Computed values

With r²SCAN+U, we obtain for SrAmHfTiO₆ in F4̄3m a ΔEf of -3.5 eV/atom.